Simulation summary

Within r2SCAN+rVV10, the Ga2O3 (010) (β-gallia structure)/Fe (110) interface (remark: this method failed a lab check: a work of adhesion's change between two substrates) is found to have an interfacial work of separation of 2.68 J m⁻², a metal–substrate work of adhesion Wa (not exceeding 2σ_metal) of 2.68 J m⁻² and a contact angle of 93.3 °. Pm-3m ScAl3(110) on P213 PdGa(110) was studied in r2SCAN+rVV10, where its interfacial work of separation equals 3.27 J m⁻², its closest atomic contact across the interface equals 2.43 Å and its contact potential difference Φ(film) − Φ(substrate) equals -1.10 eV. hexagonal Mg (0001) on top of L21 Co2FeAl (111) was studied in r2SCAN+rVV10, where its interfacial work of separation equals 2.79 J m⁻², its closest atomic contact across the interface equals 2.53 Å and its contact potential difference Φ(film) − Φ(substrate) equals -0.204 eV. tetragonal TiAl (110) on top of trirutile ZnSb2O6 (100) was studied in r2SCAN+rVV10 (remark: this method failed a lab check: work of separation), where its interfacial work of separation equals 3.90 J m⁻². Within r2SCAN+rVV10, anti-ThCr2Si2-type La2BiO2 (101) on top of cubic CdS (110) (remark: this method failed a lab check: work of separation) is found to have an interfacial work of separation of 0.870 J m⁻². P6/mmm LaZn5(11-21) on Fm-3m CaO(100) was studied in r2SCAN+rVV10 (remark: this method failed a lab check: work of separation), where its interfacial work of separation equals 0.946 J m⁻². F-43m AlP(110) on I41/amd SrCu2O2(100) was studied in r2SCAN+rVV10, where its interfacial work of separation equals 1.24 J m⁻², its closest atomic contact across the interface equals 1.77 Å and its dipole potential step across the interface equals 1.96 eV. Within r2SCAN+rVV10, C2/m NbAs2(10-1) on C2/c Y2SiO5(20-1) (remark: this method failed a lab check: work of separation) is found to have an interfacial work of separation of 0.762 J m⁻².